Calculated properties

crystal & symmetry & system & method & remark & calculated E$_g$ [eV] & measured \\
\hline
CaSO4 & I41/amd & - & PBEsol & - & 5.95 & - \\
Al1 Cu2 In1 S3 Se1 & P1, triclinic & - & PBEsol0+SOC & - & 2.62 & - \\
Cs1 H2 Rb1 S2 & Pm, monoclinic & (100) plane strained biaxially by +0.75% & HSE06 & - & 4.12 & - \\
Ag6 F8 Sr1 & R$\bar{3}$, rhombohedral & +3% [1$\bar{1}$00] uniaxial strain & RS-DDH & - & 3.29 & - \\
Ba1 Ca2 O1 P2 Sr1 & I4mm, tetragonal & [001] axis strained by +1%, remaining dimensions unchanged & PBEsol & - & 0.70 & - \\
Pb2CdSeS2 & C2/c & - & LDA & - & 0.38 & - \\
Al1 Ga1 N2 Y6 & Fm$\bar{3}$m, cubic & - & WC & - & 0.00 & - \\
As1 Bi4 Ga1 In4 & Imm2, orthorhombic & in the unit cell of In$_4$GaAsSb$_4$ & HISS+SOC & - & 0.00 & - \\
Bi1 Mg4 Sb3 Sr2 & Amm2, orthorhombic & - & HSE06 & - & 0.65 & - \\
Al1 Mn1 O3 & R$\bar{3}$, rhombohedral & - & LDA & not the ground state & 0.00 & - \\
S2 Se2 Ta1 W1 & P3m1, trigonal & - & HSEsol & - & 0.00 & - \\
O2 Si1 & Ibam, orthorhombic & (010) plane strained biaxially by -2.4% & HSE06 & - & 7.71 & unstrained O2 Si1 (phase not stated): band gap = 9.0 eV (indirect) \\